1. a shorted capacitor of tetragonal (P4mm) PbZr0.5Ti0.5O3 (001) between Ni-ended NiAl(001) electrodes, 16 cation planes thick, ending in (Zr,Ti)O2 below and PbO above, ordered alloy, CsCl-type NiAl strained to fit the film, abrupt single-domain model: PBEsol on r2SCAN+rVV10 geometries (remark: not checked against measurements; carriers spilled into the film in r2SCAN+rVV10, so barriers and fields reflect a pinned band edge, not the interface; such voltages were far off in lab checks, mostly with the wrong sign) built-in voltage (top electron barrier minus bottom, at zero displacement field) 0.60 V